Simulation summary

- Ba3LiZn2Cd3Ga6 (#5): hybrid DFT (HSE06) density of states within about 0.4 eV of the Fermi level 0.418 states/eV per atom